Computed values

crystal	symmetry	theory	net magnetic moment [μB per atom]
LiCs<sub>2</sub>AsO<sub>4</sub>	I-4	r²SCAN	0.00
FeS<sub>2</sub>O<sub>6</sub>F<sub>2</sub>	C2	B3LYP	0.00
LaNb3O6	P-62m	r²SCAN	0.00
MgP<sub>2</sub>O<sub>6</sub>	I-42m	GGA-PBE	0.00
FeLi<sub>5</sub>O<sub>4</sub>	Aea2	GGA-PBE	0.00
Cs2ZnRu(CN)6	Fm-3m	r2SCAN+rVV10	0.00
tetragonal Lu<sub>2</sub>Ge<sub>2</sub>O<sub>7</sub>	-	r²SCAN	0.00
Al<sub>2</sub>K<sub>2</sub>Sb<sub>2</sub>O<sub>7</sub>	P-3m1	r2SCAN+rVV10	0.00
Rh<sub>2</sub>ThGe<sub>2</sub>	I4/mmm	r²SCAN	0.00
V2CoB6	R-3m	GGA-PBE	0.00
Tc<sub>3</sub>La<sub>4</sub>O<sub>12</sub>	R-3	r²SCAN	0.00
SrLu2PtO5	P4212	r2SCAN+rVV10	0.00